At the r²SCAN+D3(BJ)-ATM level, PtS2 (P-3m1) (-0.8% biaxial strain in the (0001) plane) (remark: doubtful: it relaxed to a cell whose proportions differ from the given one's by over 8%) shows a total energy per atom referenced to zero strain of 1.622 meV per atom and a ⟨σ∥⟩ (tension positive) of -1.714 GPa. At the r²SCAN+D3(BJ) level, TaMoS3Se (P3m1) shows a unit-cell parameter a of 3.281 Å, a lattice constant c of 12.41 Å, a crystallographic density Dx of 6.490 g/cm³, an average nearest-neighbour interatomic distance of 2.455 Å, a shortest center-to-vertex distance in the S coordination polyhedron of 2.415 Å and a d_max from S to its first coordination shell of 2.458 Å. At the PET-OMat-S (machine-learned potential) level, In4Al2P3As3 (Cm) shows a lowest zone-center optical phonon frequency (negative if imaginary) of 44.56 cm-1. According to r2SCAN, Ba2BiTaO6 (Amm2) (remark: doubtful) has a harmonic average of the effective mass of holes over crystal directions of 0.293 m₀. According to HSE06@PBE, a two-dimensional (2D) nanosheet of zirconium(IV) sulfide (ZrS2) (biaxial in-plane strain ε = -2%) has a valence band maximum below the vacuum level of 6.85 eV. According to r2SCAN, ordered Hf0.5Zr1.5CrN3 (P-3m1) (constrained to the HfZr3Mo2N6 lattice) (remark: doubtful) has a theoretical band gap Eg of 0.00 eV. According to EAM (force field), FeCo6Pt (P4/mmm) (-0.75% biaxial strain in the (110) plane) has a volume per atom of 11.4 Å³/atom. At the MACE-MPA-0 (machine-learned potential) level, V2STe2 (P3m1) (-3.6% biaxial strain in the (0001) plane) shows a volume per atom of 22.7 Å³/atom.